{"compound": "La₄AgHgCu₂Sb₈", "space_group": "I4̄2m", "system": "uniaxially strained by -2% along [001]", "method": "DFT-PBE", "mean transverse strain [%]": 0.528}
{"compound": "indium scandium nitride (InSc₄N₅)", "space_group": "I4/m", "method": "PET-MAD-S 1.6 (machine-learned potential)", "lowest optical phonon at the zone centre (negative if imaginary) [cm⁻¹]": 173.7}
{"compound": "Ta-Mo compound TaMo", "space_group": "Cmmm", "method": "MACE-MPA-0 (machine-learned potential)", "bulk modulus [GPa]": 256}
{"compound": "K2TaNbO6", "space_group": "P4mm", "method": "DFT-r2SCAN", "formation energy [eV per atom]": -2.85}
{"compound": "Al3AsSb2", "space_group": "Cc", "method": "DFT-r2SCAN", "formation energy [eV per atom]": -0.36}
{"compound": "tetragonal WSi₂", "space_group": "I4/mmm", "system": "(001) in-plane biaxial strain of -3.6%", "method": "PET-MAD-S 1.6 (machine-learned potential)", "energy relative to the unstrained cell [meV/atom]": 58.43, "mean in-plane stress, positive in tension [GPa]": -21.49}
{"compound": "Ta-Cu-Co compound TaCuCo₂", "space_group": "P4/mmm", "method": "DFT-PBE", "volume [Å³ per atom]": 12.5}
{"compound": "sodium lithium selenide (Na₅LiSe₆)", "space_group": "P6̄2m", "system": "+1.6% [001] uniaxial strain, lateral dimensions fixed", "method": "DFT (LDA)", "computed band gap [eV]": 0.00}
{"compound": "indium tantalum oxide (InTaO₄)", "space_group": "Cmmm", "method": "DFT-PBE", "electron effective mass [electron masses]": 0.59}
{"compound": "Sm-Y-Zr-Fe compound Sm₂Y₂ZrFe₂₅", "space_group": "Cmmm", "method": "DFT-PBE", "lattice constant a [Å]": 4.995, "lattice constant b [Å]": 43.15, "lattice constant c [Å]": 3.938}
{"compound": "iron aluminum germanide (Fe₃AlGe)", "space_group": "Pm3̄m", "method": "DFT-PBEsol", "remark": "doubtful: the cell is unstable against strain in DFT", "elastic constant C11 [GPa]": 300.2, "elastic constant C12 [GPa]": 8.69, "elastic constant C44 [GPa]": -15.59}
{"compound": "Ga₆TeSe₂S₃", "space_group": "Cm", "method": "RPBE+D3", "computed band gap [eV]": 1.09}
{"compound": "TaWS4", "system": "sheet, +0.75% uniaxial strain in its plane, at right angles to a shortest lattice vector", "method": "DFT-PBE", "density of states within about 0.2 eV of the Fermi level [states/eV per atom]": 0.404, "energy relative to the unstrained cell [meV/atom]": 0.618, "uniaxial stress, positive in tension [N/m]": 0.925}
{"compound": "cadmium sulfide (CdS)", "space_group": "I4̄m2", "system": "in the unit cell of MnS", "method": "DFT-PBE", "computed band gap [eV]": 1.47, "observed": "unstrained CdS (hexagonal (greenockite)): band gap 2.42 eV (direct)"}
{"compound": "Ga5N2P3", "space_group": "Imm2", "method": "DFT-PBEsol", "volume [Å³ per atom]": 16.2}
{"compound": "PbMgS2", "space_group": "R3m", "system": "at 3 GPa", "method": "rev-vdW-DF2", "change in volume [%]": -6.422}
{"compound": "Sn3SeTe2", "space_group": "I4/mmm", "method": "PET-OMat-S (machine-learned potential)", "volume [Å³ per atom]": 31.2}
{"compound": "LaSi₂TaO₈", "space_group": "I4̄m2", "system": "pressurized to 2.5 GPa", "method": "DFT-PBEsol", "volume [Å³ per atom]": 11.6}
{"compound": "Ca₂Zn₃Se₂Te₃", "space_group": "R3m", "method": "DFT-HSE06", "computed smallest direct gap [eV]": 1.369}
{"compound": "InZnAs", "space_group": "F-43m", "method": "DFT-PBEsol", "density [g/cm³]": 6.120, "mean distance to the nearest neighbour [Å]": 2.822, "lattice constant a [Å]": 6.518, "mean distance from the In site to its 4 nearest neighbours [Å]": 2.822}
{"compound": "LaY3O6", "space_group": "Cm", "system": "+1.6% uniaxial strain along [001]", "method": "HSE06@PBE", "computed smallest direct gap [eV]": 6.040}
{"compound": "Ca2In2O5", "space_group": "Ima2", "method": "DFT-PBE", "formation energy [eV per atom]": -2.11}
{"compound": "WMoSi4", "space_group": "P2", "system": "-1% biaxial strain in the (001) plane", "method": "DFT-PBEsol", "volume [Å³ per atom]": 13.1}
{"compound": "zirconium titanium oxide (ZrTi₃O₈)", "space_group": "C222", "method": "DFT-PBE", "electron effective mass [electron masses]": 0.69}
{"compound": "yttrium scandium indium nitride (YScInN₃)", "space_group": "Imm2", "method": "DFT-PBE", "static dielectric constant": 65.0}
{"compound": "tungsten oxide (WO₃)", "space_group": "P4/nmm", "system": "under +1.5% shear between [001] and [110]", "method": "HSE06@PBE", "computed smallest direct gap [eV]": 2.183, "observed": "unstrained WO3 (P21/c): smallest direct gap 3.5 eV (direct optical gap, photoelectrochemical)"}
{"compound": "cesium thallium lead fluoride (CsTlPb₂F₆)", "space_group": "R3", "method": "DFT-PBE", "volume [Å³ per atom]": 22.5}
{"compound": "cobalt nickel silicide (CoNi₄Si₁₀)", "space_group": "R3̄m", "system": "uniaxially strained by +1% along [0001]", "method": "MACE-MPA-0 (machine-learned potential)", "energy relative to the unstrained cell [meV/atom]": 0.716, "uniaxial stress, positive in tension [GPa]": 1.715}
{"compound": "LiCd5O3F5", "space_group": "R3m", "system": "+1% biaxial strain in the (0001) plane, other dimensions held", "method": "SevenNet-l3i5+D3(BJ) (machine-learned potential)", "energy relative to the unstrained cell [meV/atom]": 1.535, "mean in-plane stress, positive in tension [GPa]": 1.567}
{"compound": "1T-SnSe₂", "space_group": "P3̄m1", "system": "(0001) in-plane biaxial strain of +1%", "method": "PW91", "computed smallest direct gap [eV]": 0.558, "observed": "unstrained SnSe2 (CdI2 type (C6), P-3m1): smallest direct gap 1.62 eV (direct transition, optical absorption)"}
{"compound": "GeC", "system": "sheet, +1.6% uniaxial strain along the shortest lattice vector, other dimensions fixed", "method": "DFT-PBEsol", "energy relative to the unstrained cell [meV/atom]": 5.349, "uniaxial stress, positive in tension [N/m]": 2.514}
{"compound": "MgZn5O6", "space_group": "R3", "system": "+1% biaxial strain in the (0001) plane", "method": "MACE-MPA-0 (machine-learned potential)", "volume [Å³ per atom]": 12.5}